DFT results

formula & space group & system & theory & remark & E$_{form}$ [eV per atom] \\
\hline
MoReTe$_4$ & - & free-standing 2D crystal & PBEsol & doubtful & -0.07 \\
Cu6Cl5I & Cmmm & - & PET-OMat-S (machine-learned potential) & - & -0.29 \\